Computed values

[DD-PBE0 on HSE06 geometries] diamond cubic Si [Fd-3m], interstitial C next to interstitial F, charge 0, spin 1/2, about Cs symmetry, nucleus: Si with 4 Si at 2.32 to 2.36 Å, 3.29 Å from the atom with the most spin, mean of 2 alike (remark: sensitive to the k-mesh): N↑ − N↓ in the atom's Voronoi cell = 0.034 electrons
[transition-state theory on HSE06-D3(BJ)//r2SCAN+rVV10] OH-terminated amorphous HfO₂ (6.7 OH nm⁻²), reaction [C4H9S]* + MoO2Cl2 → Cl* + [C4H9S]MoO2Cl at a full inhibitor layer of butanethiol (bound by BuSH + OH* → C4H9S* + H2O; 3.3 per nm²), less one molecule per cell,, 1.19 nm² cell, gas at 10 Pa (remark: not checked against measurements; from a constrained structure, not a true saddle; one patch of a glass that a learned potential made; the constraint may raise the top; with estimated vibrations): lg(r_net / s⁻¹) per site, competing pathways excluded, T = 250 °C = 3.3, lg(r_net / s⁻¹) per site, competing pathways excluded, T = 400 °C = 3.7, lg(r_net / s⁻¹) per site, competing pathways excluded, T = 550 °C = 3.8
[rev-vdW-DF2] Si2Cl6 adsorbed on Si-terminated CoSi2(111) precovered with 2.0 Co(Cp) per nm², 1.49 nm² cell (remark: this method missed its lab check on clean surfaces): adsorption energy ΔE_ads (exothermic negative) = -0.61 eV
[optB88-vdW//rev-vdW-DF2] the reaction Al(C2H5)Cl* → Al(C2H5)* + Cl* on Al/Ni-terminated NiAl(110) (remark: this method puts whole depositions too far uphill): ΔE of reaction with adsorbates at infinite separation = 0.49 eV
[TASK] C on Si's site near the interface of SiO2 on 4H-SiC(1-100), 1.1 Å into the 4H-SiC from interface 1, at a site bonded to 3 C + 1 O (remark: one site in one model; shallow levels aren't counted): thermodynamically stable charge state over the entire 4H-SiC band gap = 0.00 e
[PBE0-D3(BJ)//ωB97X-D3(BJ)] gas-phase dissociation AlMe(SiMe3) → AlMe + SiMe3 (remark: not checked against measurements): dissociation energy at 0 K = 1.53 eV
[HSE06 on r2SCAN+rVV10 geometries] tetragonal (P42/nmc) ZrO2 with Ce on 6.25% of the cation sites, with the dopants filling adjacent cation planes in turn, normal to the polar phase's c axis, stress-free, Zr30Ce2O64 cell (remark: not checked against measurements): HOMO offset relative to the polar orthorhombic Pca2_1 phase, with levels aligned at the anions = -0.20 eV, conduction band minimum relative to that of the polar Pca21 phase (aligned at the anions) = 0.01 eV
[rev-vdW-DF2] MoCl₅ adsorption complex on clean Cu(111), coverage 1.14 per nm², intact (remark: the same calculation in r2SCAN+rVV10 missed its lab check): adsorbate binding energy E_b (more negative = stronger binding) = -2.76 eV
[PBEsol with a finer k-mesh on r2SCAN+rVV10 geometries] short-circuited thin-film capacitor of (001)-oriented P4mm BaTiO₃ contacted by the SrO planes of two SrRuO₃(001) electrodes, 17 cation planes thick, ending in TiO2, cubic perovskite SrRuO3 strained to fit the film, abrupt single-domain model, with Hf in place of all the outermost cations at its top interface, at the bottom electrode (remark: the same calculation in r2SCAN+rVV10 missed its lab check; a band edge may be pinned at the Fermi level; includes any change in the interface's bonding): Δφ_Bn on switching P from pointing toward the electrode to pointing away from it = 0.72 eV
[PBEsol + Landauer transport] Σ11 (995)/(-3 -3 13)[1-10] asymmetric tilt grain boundary in fcc Al (remark: the same calculation in r2SCAN missed its lab check; a lower structure may exist): resistance–area product (RA) = 0.354 fΩ m², ⟨R⟩ for electrons impinging from the (995) grain = 33.2 %, ⟨R⟩ for electrons impinging from the (3̄ 3̄ 13) grain = 35.9 %, area-normalized Landauer conductance = 0.9772 ×10¹⁵ S/m²
[PBE0-D3(BJ) on r2SCAN+rVV10 geometries] fluorinated silicate glass (SiOF) containing 7 at.% F (Si₃₆F₈O₆₈ cell), reaction Si-F + NH3 → Si-NH2 + HF of one molecule with one Si-F bond, at one 1.58 Å bond picked as typical, with the attacked Si bonded to F at 1.58, O at 1.60, O at 1.62 and O at 1.62 Å, and the leaving F to 1 Si (remark: not checked against measurements; the glass is a bond-switching model): energy of the pre-reaction complex relative to the gas-phase molecule and the bare glass = -0.40 eV
[r2SCAN ΔSCF] a-InGaZnO₄, O atom (of a hydroxyl; neighbours In at 2.15 Å (which has 6 O), In at 2.25 Å (6 O), In at 2.51 Å (6 O); H at 0.991 Å; 0.99 Å from the defect) at interstitial H (charge +1; as a hydroxyl; nearest metals In at 2.5 Å, In at 2.7 Å, Ga at 2.7 Å, Ga at 2.9 Å and In at 3.1 Å) (remark: a learned potential made the glass; without the cell's charged background, about 0.2 eV higher per unit of positive charge): oxygen 1s core-level binding energy minus its mean value in the film without defects = 1.45 eV
[GGA-PBEsol] antipolar o-HfO₂ (Pbca) with 12.5% of cation sites occupied by Y and 12.5% by Ta, stress-free, one quasi-random Hf24Y4Ta4O64 cell (remark: not checked against measurements): calculated VBM–CBM gap (counting any defect levels) = 3.5 eV
[binary-encounter-Bethe (BEB) theory on Hartree-Fock orbitals with an ωB97M-V threshold] gaseous Ru(Me-amd)(CO)2, name: dicarbonyl(N,N'-dimethylacetamidinato)ruthenium (remark: not checked against measurements; Hartree-Fock's electronic state may differ from DFT's): total ionization cross section at an incident electron energy of 50 eV = 22.0 Å², total ionization cross section at an incident electron energy of 70 eV = 23.9 Å², total ionization cross section at an incident electron energy of 100 eV = 23.9 Å², total ionization cross section at an incident electron energy of 200 eV = 19.7 Å², total ionization cross section at an incident electron energy of 500 eV = 12.0 Å², total ionization cross section at an incident electron energy of 1000 eV = 7.34 Å²
[GGA-PBEsol] polar orthorhombic (Pca21) ZrO2 with Pb on 6.25% of the cation sites and compensating vacancies on 3.12% of the O sites, stress-free, one quasi-random Zr30Pb2O62 cell, single domain, axis 1 the long one and 3 along the polarization as counted from fluorite (remark: not checked against measurements): d33 = -2.1 pm/V, d31 = -2.5 pm/V, d32 = -4.5 pm/V, d15 = -3.1 pm/V, d24 = 9.2 pm/V, clamped-film piezoelectric coefficient d33,f along c = -4.37 pm/V
[r2SCAN+rVV10//rev-vdW-DF2] the reaction SiH2F2* → SiHF2* + H* on Si-terminated C54-TiSi2(111) (remark: not checked against measurements): ΔE of reaction with adsorbates at infinite separation = -0.29 eV
[HSE06-D3(BJ) on r2SCAN+rVV10 geometries] one H2O molecule on free-standing graphene with a divacancy (remark: r2SCAN+rVV10 missed its lab check on the few such cases measured; the molecule can also react with the sheet): adsorption energy at the physisorption minimum (negative for binding) = -0.140 eV
[HSE06 on r2SCAN geometries] amorphous indium gallium zinc oxide with an atomic ratio of In:Ga:Zn = 2:1:1, Zn atom (bonded to 5 O; 3.55 Å from the defect) at interstitial H (charge -1; as H on metal; nearest metals In at 1.8 Å, Zn at 1.9 Å, Zn at 1.9 Å, Zn at 2.3 Å and Ga at 3.2 Å) (remark: such values missed their lab check; a learned potential made the glass; usually not the lowest form at this charge): nuclear quadrupole coupling constant C_Q of ⁶⁷Zn = -25.3 MHz
[r2SCAN with semicore states] amorphous ternary oxide containing gallium and zinc in a mole ratio of 1 to 1, Zn atom (bonded to 4 O at 1.92 to 2.32 Å), defect-free, quenched sample 2 (remark: such values missed their lab check; a learned potential made the glass): nuclear quadrupole coupling constant C_Q of ⁶⁷Zn = 39.1 MHz
[PBEsol (partly with r2SCAN force constants) + T-matrix and Boltzmann transport] 4H-SiC [P63mc], S on C's site, 4H polytype, hexagonal (h) C site, charge +2, no free-carrier scattering, 1e20 defects/cm³ (remark: the same calculation in r2SCAN missed its lab check on dopants that give free carriers; the defect's scattering is probably a little low): average rate of phonon scattering by defects at 2 THz = 0.085 ns⁻¹, average rate of phonon scattering by defects at 3 THz = 0.50 ns⁻¹, average rate of phonon scattering by defects at 4 THz = 2.0 ns⁻¹, average rate of phonon scattering by defects at 6 THz = 45 ns⁻¹, average rate of phonon scattering by defects at 8 THz = 120 ns⁻¹, average rate of phonon scattering by defects at 12 THz = 58 ns⁻¹
[ωB97X-D3(BJ)] gaseous GaMe2(SiCl3)⁻, doublet, anion of: dimethyl(trichlorosilyl)gallium: Ga Hirshfeld charge = 0.08 e, net Hirshfeld charge of each methyl (CH3) ligand = -0.28 e, Hirshfeld charge on the trichlorosilyl ligand = -0.51 e, Hirshfeld N_α − N_β for the Ga atom = 0.65, sum of Hirshfeld atomic spin populations within each CH3 ligand = 0.08, Hirshfeld spin population on the trichlorosilyl ligand = 0.19
[binary-encounter-Bethe (BEB) theory on Hartree-Fock orbitals with an ωB97M-V threshold] gaseous HfCl(OH)2, name: chlorodihydroxohafnium (remark: not checked against measurements; Hartree-Fock's electronic state may differ from DFT's): total ionization cross section at an incident electron energy of 8 eV = 0.160 Å², total ionization cross section at an incident electron energy of 10 eV = 0.515 Å², total ionization cross section at an incident electron energy of 12 eV = 0.810 Å², total ionization cross section at an incident electron energy of 15 eV = 1.96 Å², total ionization cross section at an incident electron energy of 20 eV = 4.36 Å², total ionization cross section at an incident electron energy of 30 eV = 7.57 Å²
[CCSD(T)//PBE0-D3(BJ)] the gas-phase reaction InMe(OH)2 → InMe(OH) + OH (remark: not checked against measurements): BDE at 298 K = 368.6 kJ/mol
[DD-r2SCAN] wurtzite GaN [P6₃mc, No. 186], complex formed by a nitrogen vacancy and a lithium-on-gallium substitution, in its lowest form at each charge (remark: not checked against measurements): relaxation volume ΔV_rel of the -1 charge state, Fermi energy at the valence band edge = -2.3 Å³, relaxation volume for q = -1, E_F at the CBM = -8.3 Å³, strain derivative of the defect formation energy, dE_f/dε, for biaxial tension in the (001) plane, q = -1, E_F at the VBM = 108 meV/%, first derivative of the defect formation energy with respect to tensile strain, [100] uniaxial stress, q = -1, Fermi level pinned at the top of the valence band = 36 meV/%